DFT results

| Formula | Space group | Functional | Vickers hardness (empirical estimate) [GPa] | Longitudinal speed of sound in a polycrystal [km/s] | Transverse speed of sound in a polycrystal [km/s] | Elastic Debye temperature [K] | experiment |
|---|---|---|---|---|---|---|---|
| zinc-blende GaSb | F-43m | PBE+D3 | 4.569 | 4.056 | 2.374 | 253.3 | microindentation hardness 469 kgf/mm², longitudinal speed of sound 4.26 km/s (298 K), transverse speed of sound 2.52 km/s, Debye temperature 266 K (zincblende, 300 K) |